Within r2SCAN, cubic rocksalt (B1) AlN with beryllium and germanium substituting 4.17% and 4.17% of the cations, respectively (fully relaxed Al44Be2Ge2N48 supercell, one special quasi-random structure) (remark: not checked against measurements) is found to have a lattice constant a of 4.040 Å.
cubic rocksalt (B1) AlN with lithium and silicon substituting 4.17% and 8.33% of the cations, respectively (fully relaxed Al42Si4Li2N48 supercell, one special quasi-random structure) was studied in r2SCAN+rVV10 (remark: not checked against measurements), where its lattice constant a equals 4.026 Å.